* gas-phase dissociative electron attachment e⁻ + AcOMe → OAc + CH3⁻, parent molecule: methyl acetate: ωB97M-V//ωB97X-D3(BJ) (remark: not checked against measurements) thermodynamic threshold (T = 0 K) 3.72 eV
* the gas-phase dissociative ionization e⁻ + TiCl(OEt) → Ti(OEt) + Cl⁺ + 2 e⁻: PBE0-D3(BJ)//ωB97X-D3(BJ) (remark: not checked against measurements; a ground state's spin is unsure) thermodynamic threshold (T = 0 K) 18.19 eV
* gas-phase ion-pair formation e⁻ + Rh(cod) → Rh⁻ + cod⁺ + e⁻, cod: 1,5-cyclooctadiene: B2GP-PLYP-D3(BJ)//ωB97X-D3(BJ) (remark: not checked against measurements; an atom's spin-orbit lowering may be too small) thermodynamic threshold (T = 0 K) 10.67 eV
* gas-phase dissociative ionization e⁻ + Ge(NMe2) → Ge + NMe2⁺ + 2 e⁻: PBE0-D3(BJ)//ωB97X-D3(BJ) (remark: not checked against measurements; an atom's spin-orbit lowering may be too small; a ground state's spin is unsure; the ion is taken intact, though it has a lower isomer) thermodynamic threshold (T = 0 K) 11.82 eV